With learned potential, on a structure that it relaxed and DFT didn't, we obtain for a half-Heusler ZnNiSb(111) slab a C adsorption energy from a machine-learned potential (structure relaxed with the same potential) of 3.96 eV, an energy of adsorption of CH3 from a machine-learning force field (MLFF) at the MLFF-relaxed geometry of 0.49 eV and a ΔE_ads(C) − ΔE_ads(CH3) (MLIP energies, MLIP-relaxed geometry) of 3.46 eV. With PET-MAD, on a structure that it relaxed and DFT didn't, we obtain for the (110) surface of TiNiSb in F-43m a C adsorption energy from a machine-learned potential (structure relaxed with the same potential) of 2.63 eV, an energy of adsorption of CO from a machine-learning force field (MLFF) at the MLFF-relaxed geometry of -1.97 eV and a ΔE_ads(C) − ΔE_ads(CO) (MLIP energies, MLIP-relaxed geometry) of 4.60 eV.